{"formula": "CaMgAu₂", "sg": "No. 12", "xc": "r²SCAN+D3(BJ)", "atomic volume [Å^3/atom]": 21.2}
{"formula": "ordered MgSb₁.₅As₀.₅", "sg": "No. 5", "xc": "PBEsol", "electron effective mass m* [m0]": 0.21}